First-principles data

tetragonal SrTiO3 [I4/mcm], F on O's site next to a vacancy of Ti, charge -3, on the O site with 2 Ti at 1.96 Å and 4 Sr at 2.67 to 2.85 Å | r2SCAN meta-GGA (remark: such values missed their lab check, which had only other elements) | initial-state Sr 3d BE shift vs. the perfect crystal (avg. of 2 atoms, 2.7 Å from defect center) 0.13 eV | initial-state Sr 3d BE shift vs. the perfect crystal (avg. of 2 atoms, 2.9 Å from defect center) 0.04 eV | initial-state chemical shift of the titanium 2p binding energy for one atom 3.0 Å from the centre of the defect, referenced to the perfect lattice -0.12 eV | initial-state chemical shift of the strontium 3d binding energy for one atom 3.8 Å from the centre of the defect, referenced to the perfect lattice 0.03 eV | initial-state chemical shift of the titanium 2p binding energy for one atom 3.9 Å from the centre of the defect, referenced to the perfect lattice -0.66 eV | initial-state Ti 2p BE shift vs. the perfect crystal (avg. of 2 atoms, 4.0 Å from defect center) -0.64 eV